When interstitial Rh in Rh2Si [#62] is calculated with LAK + defect scattering theory (remark: not checked against measurements; a host atom left its site as it relaxed; may depend on the cell's size; another form has nearly the same energy), the direction-averaged residual resistivity per atomic percent in the dilute limit is 106 μΩ cm per at.%.

We ran transition-state theory on optB88-vdW//r2SCAN+rVV10 on the reaction O-[C6H15Si]* + MoCl5 → O-MoCl4* + [C6H15Si]Cl at a full inhibitor layer of butyl(dimethylamino)dimethylsilane (bound by SiMe2(nBu)(NMe2) + H* → SiC6H15* + C2H7N; 2.1 per nm²) on amorphous SiO2 with 4.1 OH per nm² (1.45 nm² cell, gas at 10 Pa) (remark: not checked against measurements; an unconfirmed saddle; one patch of a glass that a learned potential made; the separated products may be too high; the slab has a lower form; with estimated vibrations) and found that its lg(r_net / s⁻¹) per site, competing pathways excluded, T = 250 °C is -15.5, its lg(r_net / s⁻¹) per site, competing pathways excluded, T = 400 °C is -12.2 and its lg(r_net / s⁻¹) per site, competing pathways excluded, T = 550 °C is -10.0.

When the reaction Al-N + HCl → Al-Cl + H-N of one molecule with one Al-N bond in AlN in the amorphous state (one 1.85 Å bond, chosen for its low-lying saddle point, between the attacked Al (bonded to 4 N) and the leaving N (bonded to 4 Al, at 88°, 92° and 113° to the bond)) is calculated with r2SCAN+rVV10 (remark: this method missed its lab check on reaction energies; a learned potential made the glass; other bonds change too; the search is unsure in glasses with a metal; the molecule falls apart with no barrier; the attacked bond doesn't fully break), the E(product) − E(empty glass) − E(free molecule) is -0.55 eV.

We ran r2SCAN on HSE06 geometries on a Mn substitutional in diamond cubic silicon [#227] (charge -1, spin 2, about Cs symmetry, nucleus: Si with 3 Si at 2.33 to 2.36 Å and 1 Mn at 2.47 Å, 2.47 Å from the atom with the most spin) (remark: may be spin-contaminated; the isotropic part lacks core polarization) and found that its ²⁹Si isotropic hyperfine coupling constant is 38.8 MHz and its A_dip(²⁹Si) (A∥ = A_iso + 2A_dip) is 5.04 MHz.

We ran PW6B95-D3(BJ) on a saddle from the learned potential OrbMol-v2 on the gas-phase oxidative-addition pathway from NiCl2 + NH3 to NiH(NH2)Cl2 (remark: not checked against measurements; DFT didn't confirm this saddle) and found that its transition-state electronic energy relative to the separated reactants (triplet path) is 239.0 kJ/mol.

We ran HSE06 (partly with r2SCAN force constants) + T-matrix and Boltzmann transport on a Rh-on-Ga substitution in wurtzite gallium nitride [#186] (q = +2, w/o free-carrier scattering, directional avg.) (remark: the same calculation in r2SCAN missed its lab check on dopants that give free carriers; the defect's scattering is probably a little low; from a small supercell, whose images affect the defect strongly) and found that its lattice thermal conductivity (LTC) with 1 × 10^17 defects/cm^3 at T = 300 K is 238 W/m·K, its phonon thermal conductivity at 300 K and a defect density of 1 × 10¹⁸ cm⁻³ is 235 W/m·K, its lattice thermal conductivity κl (300 K, 1e19 defects/cm³) is 212 W/m·K, its lattice thermal conductivity κL (300 K, 1e20 defects/cm³) is 136 W/m·K and its lattice thermal conductivity at 300 K for a defect concentration of 1 × 10²¹ cm⁻³ is 63.7 W/m·K.

When Co(iPr-amd)2 adsorbed on Si-terminated CoSi2(111) precovered with 5.4 Cl per nm² (1.49 nm² cell, iPr-amd: N,N'-diisopropylacetamidinate) is calculated with r2SCAN+rVV10//rev-vdW-DF2 (remark: the same calculation in rev-vdW-DF2 missed its lab check on clean surfaces; includes a transfer of charge that depends on the cell, and is probably overstated; may be bound too weakly, as this method favours another spin), the ΔE_ads (negative for stable adsorption) is -1.45 eV.

We ran harmonic transition-state theory on rev-vdW-DF2 on cyclo[CH(O)CH2CH2CHCHCH](ads) + O(ads) → cyclo[CH(O)CH2CHCHCHCH](ads) + OH(ads) on Ru(10-15) (remark: this method missed its lab check on barriers) and found that its lg(kf/s⁻¹) at 200 °C, site-normalised, unit coverages is -0.3, its lg(kf/s⁻¹) at 300 °C, site-normalised, unit coverages is 2.1, its lg(kf/s⁻¹) at 400 °C, site-normalised, unit coverages is 3.7 and its log10(k_rev/s⁻¹) at 300 °C, per site at unit coverages is 0.8.